Calculated properties

compound & case & method & remark & ¹⁷O QCC (C_Q) [MHz] & quadrupolar asymmetry \\
\hline
low-density a-InGaZnO₄ model with ρ = 5.53 g·cm⁻³ & O atom (bonded to 1 In, 1 Ga and 2 Zn; 2.51 Å from the defect) at an O vacancy holding two H (charge +2; as one H on metal and a hydroxyl; the missing O was bonded to 2 In, 1 Ga and 1 Zn; nearest metals Ga at 1.7 Å, Zn at 2.0 Å, In at 2.6 Å, In at 2.9 Å and Ga at 3.1 Å) & r2SCAN meta-GGA & such values missed their lab check; a learned potential made the glass & -3.33 & 0.85 \\